First-principles data

| crystal | space group | system | theory | length of the most stretched Ga–P bond at 0% tensile strain [Å] | length of the most stretched Ga–P bond at 1% tensile strain [Å] | length of the most stretched Ga–P bond at 2.5% tensile strain [Å] | length of the most stretched Ga–P bond at 5% tensile strain [Å] | length of the most stretched Ga–P bond at 7.5% tensile strain [Å] | length of the most stretched Ga–P bond at 10% tensile strain [Å] |
|---|---|---|---|---|---|---|---|---|---|
| InP | F-43m | ordered substitutional alloy with Ga occupying 1/8 of the In sites, neutral In7GaP8 cell of symmetry F-43m, in tension along [111], other stresses relaxed | r²SCAN | 2.425 | 2.441 | 2.466 | 2.519 | 2.586 | 2.670 |